Relaxed structures from a DFT study of the aqueous equilibrium [Cr(C3H4N2)(H2O)5]³⁺ + C3H4N2 ⇌ [Cr(C3H4N2)2(H2O)4]³⁺ + H2O; ligand, in any protonation state: pyrazole

They can include metastable forms and fragments. Learned potentials proposed many of the starting structures.

A dissolved species (6 C, 1 Cr, 16 H, 4 N and 4 O atoms, charge +3, quartet), relaxed in B3LYP-D4 in a continuum of water:
31
pbc="F F F"
Cr 0.469 0.712 -0.48
C -1.903 1.324 2.867
C -1.998 -0.066 2.871
C -1.235 -0.489 1.778
N -0.709 0.579 1.148
N -1.128 1.668 1.826
H -2.325 2.084 3.521
H -2.548 -0.688 3.573
H -1.039 -1.495 1.419
C -0.395 -3.211 -1.509
C 0.757 -3.492 -0.777
C 1.218 -2.249 -0.328
N 0.395 -1.276 -0.762
N -0.574 -1.881 -1.476
H -1.089 -3.853 -2.046
H 1.202 -4.467 -0.596
H 2.084 -2 0.28
O 2.103 0.534 0.653
O 1.62 0.878 -2.136
O -1.146 0.899 -1.663
O 0.515 2.724 -0.238
H 1.359 3.139 0.014
H -1.002 1.267 -2.553
H 2.071 0.794 1.59
H 2.124 1.702 -2.26
H -1.315 -1.324 -1.903
H 0.122 3.277 -0.937
H -0.838 2.598 1.522
H 2.212 0.144 -2.38
H -1.955 1.308 -1.309
H 2.946 0.86 0.289

A dissolved species (6 C, 1 Cr, 16 H, 4 N and 4 O atoms, charge +3, quartet), relaxed in B3LYP-D4 in a continuum of water:
31
pbc="F F F"
Cr -0.313 0.508 0.787
C 2.683 -2.317 0.295
C 3.445 -1.213 -0.083
C 2.582 -0.117 0.03
N 1.373 -0.532 0.451
N 1.457 -1.868 0.606
H 2.924 -3.376 0.366
H 4.485 -1.205 -0.398
H 2.758 0.937 -0.17
C -2.321 0.306 -2.836
C -1.185 -0.381 -3.26
C -0.343 -0.422 -2.143
N -0.933 0.201 -1.105
N -2.131 0.634 -1.548
H -3.239 0.58 -3.351
H -0.994 -0.795 -4.247
H 0.645 -0.86 -2.038
O 0.3 0.871 2.68
O 0.582 2.206 0.225
O -2.027 1.527 1.149
O -1.204 -1.191 1.381
H -0.371 1.132 3.335
H 0.216 2.718 -0.518
H -1.978 -1.519 0.89
H -1.962 2.481 1.331
H -2.752 1.143 -0.919
H 0.643 -2.397 0.919
H 0.822 2.842 0.923
H -2.649 1.152 1.797
H -1.407 -1.281 2.33
H 0.893 0.236 3.119

A dissolved species (6 C, 1 Cr, 16 H, 4 N and 4 O atoms, charge +3, quartet), relaxed in B3LYP-D4 in a continuum of water:
31
pbc="F F F"
Cr -0.383 0.321 0.847
C 3.422 -0.968 -0.181
C 2.896 -2.23 0.087
C 1.571 -1.999 0.474
N 1.312 -0.679 0.442
N 2.447 -0.073 0.043
H 4.409 -0.647 -0.509
H 3.406 -3.187 0.012
H 0.795 -2.701 0.765
C -2.254 0.639 -2.84
C -1.185 -0.136 -3.285
C -0.4 -0.364 -2.148
N -0.958 0.237 -1.081
N -2.082 0.839 -1.524
H -3.114 1.057 -3.359
H -1.001 -0.489 -4.296
H 0.524 -0.925 -2.048
O 0.138 0.386 2.802
O 0.592 2.044 0.516
O -2.074 1.351 1.275
O -1.347 -1.394 1.207
H -0.266 1.077 3.356
H 0.298 2.63 -0.203
H -2.13 -1.618 0.672
H -2.735 0.921 1.846
H -2.672 1.355 -0.871
H 2.477 0.943 -0.051
H 0.781 2.608 1.288
H -1.986 2.272 1.58
H -1.56 -1.607 2.133
H 1.078 0.337 3.05

A dissolved species (6 C, 1 Cr, 16 H, 4 N and 4 O atoms, charge +3, quartet), relaxed in B3LYP-D4 in a continuum of water:
31
pbc="F F F"
Cr 0.001 -0.009 -0.03
C 1.629 -3.375 1.824
C 1.754 -3.848 0.52
C 1.248 -2.823 -0.289
N 0.841 -1.794 0.476
N 1.082 -2.151 1.754
H 1.888 -3.815 2.785
H 2.158 -4.805 0.2
H 1.156 -2.775 -1.371
C -1.662 3.334 -1.893
C -1.72 3.843 -0.598
C -1.189 2.832 0.214
N -0.832 1.778 -0.542
N -1.129 2.104 -1.816
H -1.96 3.753 -2.853
H -2.096 4.813 -0.285
H -1.046 2.811 1.291
O 0.007 -0.474 -1.982
O -1.821 -0.823 0.116
O -0.018 0.449 1.92
O 1.824 0.787 -0.25
H -2.587 -0.241 0.268
H 1.927 1.753 -0.181
H -0.882 0.576 2.352
H -0.542 -1.224 -2.276
H 2.574 0.385 0.223
H 0.847 -1.511 2.513
H 0.866 -0.55 -2.434
H -0.937 1.442 -2.567
H -1.944 -1.609 0.678
H 0.565 1.166 2.229

A dissolved species with 12 outer waters (6 C, 1 Cr, 40 H, 4 N and 16 O atoms, charge +3, quartet), relaxed in B3LYP-D4 in a continuum of water:
67
pbc="F F F"
Cr 0.259 -0.82 0.124
C -2.255 0.571 3.164
C -2.487 -0.784 3.387
C -1.7 -1.443 2.432
N -1.038 -0.546 1.682
N -1.388 0.669 2.144
H -2.64 1.463 3.654
H -3.134 -1.232 4.136
H -1.582 -2.508 2.254
C -0.939 -4.801 -0.186
C 0.129 -5.043 0.675
C 0.694 -3.782 0.916
N 0.013 -2.841 0.247
N -0.971 -3.477 -0.414
H -1.666 -5.466 -0.647
H 0.452 -6.002 1.071
H 1.545 -3.504 1.533
O 1.767 -0.903 1.42
O 1.56 -1.106 -1.362
O -1.287 -0.787 -1.155
O 0.458 1.129 -0.028
H 1.346 1.586 0.063
H -1.084 -0.355 -2.036
H 1.665 -0.367 2.268
H 1.713 -0.371 -2.02
H -1.607 -2.932 -0.998
H -0.181 1.677 -0.57
H -1.02 1.537 1.733
H 1.511 -1.965 -1.869
H -2.096 -0.304 -0.815
H 2.66 -0.674 1.051
O -3.342 0.707 -0.402
H -4.155 0.597 -0.96
H -3.64 0.686 0.52
O 2.498 3.24 -2.213
H 2.615 3.032 -1.256
H 1.731 3.832 -2.252
O -5.545 0.412 -1.962
H -5.516 -0.387 -2.511
H -5.649 1.14 -2.596
O -0.871 3.44 1.471
H -0.96 3.517 0.505
H -1.531 4.044 1.843
O -1.389 2.475 -1.35
H -2.162 1.992 -0.979
H -1.248 2.042 -2.218
O 2.776 2.307 0.347
H 3.384 1.545 0.47
H 2.548 2.658 1.24
O 1.578 3.097 2.669
H 0.702 3.325 2.274
H 1.816 3.838 3.247
O 4.165 -0.098 0.477
H 4.404 -0.433 -0.402
H 4.943 -0.256 1.035
O 1.901 0.807 -3.184
H 2.138 1.721 -2.862
H 2.515 0.603 -3.906
O 1.498 0.515 3.606
H 2.233 0.389 4.225
H 1.536 1.469 3.347
O -0.786 0.607 -3.358
H 0.197 0.678 -3.455
H -1.137 0.372 -4.23
O 1.461 -3.43 -2.642
H 0.571 -3.643 -2.963
H 2.023 -3.461 -3.432

A dissolved species (3 C, 1 Cr, 14 H, 2 N and 5 O atoms, charge +3, quartet), relaxed in B3LYP-D4 in a continuum of water:
25
pbc="F F F"
Cr -0.731 -0.168 -0.457
C 2.432 1.438 1.692
C 2.811 0.103 1.827
C 1.838 -0.625 1.134
N 0.927 0.217 0.611
N 1.305 1.462 0.962
H 2.878 2.36 2.058
H 3.677 -0.286 2.356
H 1.742 -1.697 0.982
O -0.367 -2.124 -0.384
O -1.105 1.8 -0.515
O 0.297 0.012 -2.159
O -2.43 -0.521 -1.487
O -1.794 -0.273 1.233
H 0.749 2.266 0.671
H -1.02 -2.694 0.06
H -0.096 -2.575 -1.204
H -1.064 2.249 -1.379
H -1.905 2.119 -0.06
H 1.247 -0.204 -2.163
H -0.09 -0.381 -2.962
H -2.771 0.18 -2.071
H -2.505 -1.361 -1.973
H -1.36 -0.595 2.043
H -2.667 -0.703 1.185

A dissolved species (3 C, 1 Cr, 14 H, 2 N and 5 O atoms, charge +3, quartet), relaxed in B3LYP-D4 in a continuum of water:
25
pbc="F F F"
Cr -0.698 -0.535 0.025
C 2.319 2.229 -0.656
C 2.72 1.871 0.631
C 1.789 0.914 1.051
N 0.882 0.705 0.078
N 1.223 1.511 -0.947
H 2.731 2.934 -1.375
H 3.571 2.254 1.187
H 1.721 0.369 1.988
O -2.312 -1.744 -0.042
O -1.891 0.936 0.661
O 0.475 -2.018 -0.614
O -0.385 -1.067 1.92
O -1.013 0.003 -1.878
H -1.661 1.86 0.456
H -0.814 -0.651 -2.573
H 0.131 -2.928 -0.554
H -0.15 -1.994 2.103
H -2.589 -2.092 -0.908
H 0.665 1.513 -1.801
H 1.405 -2.043 -0.325
H -2.847 0.837 0.503
H -2.359 -2.483 0.591
H -1.865 0.417 -2.106
H -1.046 -0.798 2.584

A dissolved species (3 C, 1 Cr, 14 H, 2 N and 5 O atoms, charge +3, quartet), relaxed in B3LYP-D4 in a continuum of water:
25
pbc="F F F"
Cr -0.533 -0.207 0.674
C 2.244 0.96 -2.177
C 1.522 0.101 -3.003
C 0.503 -0.414 -2.193
N 0.604 0.102 -0.953
N 1.665 0.933 -0.966
H 3.118 1.582 -2.363
H 1.71 -0.121 -4.05
H -0.288 -1.12 -2.428
O 0.661 -1.714 1.221
O -1.782 1.246 0.113
O -1.633 -0.548 2.333
O 0.6 1.097 1.68
O -1.657 -1.518 -0.325
H 1.928 1.439 -0.12
H 1.595 -1.701 0.945
H 0.643 -1.986 2.156
H -1.455 1.967 -0.454
H -2.343 1.652 0.799
H -2.552 -0.851 2.221
H -1.64 0.135 3.027
H 1.12 0.764 2.434
H 0.192 1.937 1.959
H -1.634 -2.448 -0.036
H -2.589 -1.287 -0.491

A dissolved species (3 C, 1 Cr, 14 H, 2 N and 5 O atoms, charge +3, quartet), relaxed in B3LYP-D4 in a continuum of water:
25
pbc="F F F"
Cr -0.325 0.75 -0.322
C 1.271 -2.459 1.769
C 1.354 -3.037 0.504
C 0.839 -2.076 -0.372
N 0.467 -0.982 0.32
N 0.739 -1.236 1.616
H 1.549 -2.825 2.755
H 1.736 -4.023 0.253
H 0.717 -2.107 -1.452
O -2.163 -0.011 -0.136
O 1.505 1.528 -0.515
O -1.085 2.512 -0.95
O -0.275 0.107 -2.21
O -0.366 1.394 1.573
H -2.911 0.613 -0.14
H -1.235 1.56 1.982
H 0.233 0.626 -2.859
H 2.241 0.945 -0.776
H -1.606 2.518 -1.773
H 0.535 -0.534 2.327
H 1.589 2.344 -1.041
H -2.338 -0.664 0.566
H 0.215 2.138 1.814
H -1.118 -0.139 -2.632
H -1.565 3.06 -0.304

A dissolved species with 12 outer waters (3 C, 1 Cr, 38 H, 2 N and 17 O atoms, charge +3, quartet), relaxed in B3LYP-D4 in a continuum of water:
61
pbc="F F F"
Cr 0.135 -0.687 0.291
C 2.691 -3.232 2.378
C 2.562 -4.053 1.261
C 1.684 -3.368 0.405
N 1.309 -2.212 0.971
N 1.929 -2.145 2.161
H 3.259 -3.343 3.299
H 3.036 -5.016 1.091
H 1.308 -3.643 -0.576
O -1.46 -1.731 0.902
O 1.801 0.232 -0.268
O -1.049 0.79 -0.355
O -0.052 -1.575 -1.475
O 0.309 0.19 2.083
H -2.3 -1.201 0.893
H -0.545 0.268 2.598
H 0.411 -1.145 -2.246
H 2.448 -0.242 -0.853
H -0.912 1.038 -1.32
H 1.76 -1.341 2.765
H 1.88 1.212 -0.441
H -1.391 -2.103 1.831
H 0.733 1.095 2.087
H -1.009 -1.736 -1.757
H -1.065 1.652 0.148
O -2.539 -1.936 -2.213
H -3.084 -1.99 -1.413
H -2.801 -1.084 -2.65
O -2.03 0.269 3.355
H -2.692 0.316 2.629
H -2.245 0.984 3.973
O -0.028 3.956 -1.643
H -0.109 4.881 -1.922
H -0.538 3.87 -0.805
O -1.083 3.187 0.797
H -1.858 3.455 1.314
H -0.32 3.164 1.421
O 2.176 2.83 -0.546
H 1.479 3.334 -1.037
H 3.032 3.095 -0.917
O -3.047 0.411 -3.493
H -3.768 0.942 -3.121
H -2.225 0.918 -3.299
O 1.292 2.662 2.025
H 1.796 2.821 1.192
H 1.804 3.054 2.749
O 3.477 -1.035 -1.931
H 4.394 -0.724 -1.983
H 3.535 -1.99 -1.764
O -3.485 0.031 0.985
H -4.423 -0.091 0.772
H -3.108 0.579 0.275
O 1.284 -0.365 -3.471
H 1.245 -0.776 -4.348
H 2.184 -0.55 -3.121
O -0.625 1.549 -2.839
H 0.166 1.043 -3.126
H -0.344 2.468 -2.626
O -1.328 -2.42 3.449
H -1.65 -1.527 3.701
H -2.008 -3.036 3.761

A dissolved species (6 C, 1 Cr, 16 H, 4 N and 4 O atoms, charge +3, quartet), relaxed in B3LYP-D4 in a continuum of water:
31
pbc="F F F"
Cr -0.553 -0.816 -0.014
C -1.174 2.995 -1.53
C -0.442 2.513 -2.613
C -0.132 1.189 -2.284
N -0.644 0.888 -1.077
N -1.273 1.997 -0.638
H -1.628 3.965 -1.334
H -0.172 3.05 -3.519
H 0.43 0.442 -2.84
C 2.717 -0.239 2.472
C 2.876 0.938 1.743
C 1.83 0.936 0.813
N 1.083 -0.173 0.969
N 1.639 -0.871 1.98
H 3.286 -0.667 3.295
H 3.646 1.694 1.87
H 1.584 1.668 0.049
O -0.503 -2.522 1.076
O -2.22 -1.463 -0.961
O 0.593 -1.665 -1.414
O -1.733 0.029 1.374
H -2.655 -0.282 1.429
H 1.501 -1.934 -1.19
H -1.259 -2.711 1.66
H -2.42 -2.416 -0.934
H -1.74 1.993 0.269
H 1.233 -1.762 2.267
H 0.203 -2.38 -1.948
H -1.405 0.119 2.286
H -0.28 -3.351 0.617
H -2.389 -1.163 -1.872

A dissolved species (6 C, 1 Cr, 16 H, 4 N and 4 O atoms, charge +3, quartet), relaxed in B3LYP-D4 in a continuum of water:
31
pbc="F F F"
Cr 0.177 0.503 0.829
C 1.261 1.163 -3.119
C 2.328 0.325 -2.802
C 2.14 -0.012 -1.457
N 1.028 0.584 -0.989
N 0.511 1.292 -2.013
H 0.986 1.671 -4.041
H 3.132 0.004 -3.458
H 2.733 -0.649 -0.805
C -2.553 -2.601 0.494
C -2.015 -2.741 -0.784
C -1.027 -1.754 -0.875
N -0.967 -1.06 0.277
N -1.903 -1.59 1.092
H -3.341 -3.142 1.014
H -2.302 -3.46 -1.546
H -0.362 -1.515 -1.701
O -1.234 1.782 0.194
O -0.689 0.444 2.661
O 1.325 2.056 1.431
O 1.602 -0.741 1.475
H -0.133 0.189 3.419
H -1.226 2.68 0.571
H 1.359 -1.625 1.802
H 1.642 2.704 0.777
H -2.03 -1.214 2.032
H 1.029 2.561 2.21
H -2.164 1.492 0.166
H 2.269 -0.381 2.087
H -0.347 1.828 -1.88
H -1.227 1.207 2.942

A dissolved species (6 C, 1 Cr, 16 H, 4 N and 4 O atoms, charge +3, quartet), relaxed in B3LYP-D4 in a continuum of water:
31
pbc="F F F"
Cr 0.613 0.47 -0.673
C -3.442 0.456 0.22
C -3.111 1.544 1.024
C -1.731 1.712 0.862
N -1.256 0.78 0.014
N -2.311 0.031 -0.364
H -4.391 -0.04 0.023
H -3.781 2.136 1.642
H -1.059 2.441 1.307
C 0.584 -2.349 2.393
C 1.481 -3.01 1.557
C 1.623 -2.176 0.442
N 0.857 -1.079 0.591
N 0.233 -1.206 1.78
H 0.175 -2.605 3.368
H 1.967 -3.966 1.734
H 2.228 -2.302 -0.452
O 1.354 1.708 0.714
O 0.388 2.057 -1.909
O 2.471 0.184 -1.416
O -0.145 -0.753 -2.071
H -2.183 -0.732 -1.029
H -0.397 -0.483 2.123
H 1.562 2.617 0.432
H 2.096 1.405 1.267
H -0.497 2.28 -2.246
H 1.005 2.138 -2.658
H 3.153 0.844 -1.197
H 2.558 -0.013 -2.365
H 0.151 -1.679 -2.131
H -0.194 -0.41 -2.982

A dissolved species with 12 outer waters (6 C, 1 Cr, 40 H, 4 N and 16 O atoms, charge +3, quartet), relaxed in B3LYP-D4 in a continuum of water:
67
pbc="F F F"
Cr -1.082 -0.508 0.042
C -1.59 -1.241 4.112
C -2.578 -2.129 3.694
C -2.585 -2.034 2.295
N -1.661 -1.147 1.893
N -1.071 -0.679 3.007
H -1.225 -0.972 5.101
H -3.206 -2.759 4.319
H -3.204 -2.554 1.569
C -3.117 -3.701 -1.7
C -4.158 -2.785 -1.828
C -3.664 -1.594 -1.276
N -2.408 -1.778 -0.843
N -2.095 -3.059 -1.109
H -3.032 -4.749 -1.981
H -5.139 -2.957 -2.262
H -4.141 -0.624 -1.166
O 0.196 0.714 0.955
O -2.513 0.894 0.124
O -0.494 0.154 -1.759
O 0.245 -1.985 -0.019
H -0.333 0.021 2.913
H -1.17 -3.405 -0.851
H 1.187 0.615 0.819
H -0.008 1.699 0.89
H -2.586 1.376 1.001
H -2.383 1.609 -0.551
H 0.485 0.383 -1.854
H -0.742 -0.411 -2.548
H 0.689 -2.254 0.845
H 0.961 -1.973 -0.716
O -2.525 2.42 2.283
H -2.267 1.992 3.114
H -1.713 2.871 1.958
O 3.792 2.771 2.057
H 3.68 2.702 3.019
H 4.729 2.994 1.931
O 2.043 0.694 -2.022
H 2.282 1.455 -2.605
H 2.415 0.865 -1.124
O 1.995 4.59 0.911
H 2.358 4.839 0.047
H 2.66 3.976 1.299
O -1.206 -1.295 -3.859
H -1.131 -2.251 -3.713
H -0.665 -1.121 -4.646
O -1.651 2.716 -1.667
H -2.139 3.147 -2.385
H -1.168 1.965 -2.068
O -0.37 3.267 0.771
H 0.471 3.793 0.779
H -0.743 3.32 -0.134
O 2.599 2.764 -3.717
H 2.063 3.551 -3.529
H 3.516 3.083 -3.692
O 3.731 -1.911 0.627
H 4.652 -2.211 0.628
H 3.383 -2.077 -0.279
O 2.284 -1.98 -1.722
H 2.3 -1.055 -2.068
H 2.283 -2.569 -2.491
O 2.79 0.672 0.585
H 3.262 -0.182 0.717
H 3.228 1.356 1.141
O 1.575 -2.714 2.115
H 1.453 -2.129 2.879
H 2.456 -2.475 1.74
